We ran r²SCAN on an O vacancy with added 2 H near the interface of SiO2 on Si(001) (model 3) (within non-crystalline SiO2, 5.6 Å from interface no. 1) (remark: one site in one model; one charge is only metastable; the passivant doesn't stay bonded at the defect; includes a wider rearrangement of the stack; its rebonding leaves an atom further out short of a bond; the defect moves or rebonds away from this site; its depth differs with its charge; the same calculation in HSE06 missed its lab check) and found that its thermodynamic charge-state transition energy (+3/+2) from the top of the silicon valence band is -3.53 eV.